## TaNb3B4 [Cm]
r2SCAN results
average nearest-neighbor distance at the 7-coordinate Ta site: 2.435 angstrom

## TaTi3Si2Ge2 [Pm]
r2SCAN results
average nearest-neighbor distance at the 7-coordinate Ta site: 2.669 angstrom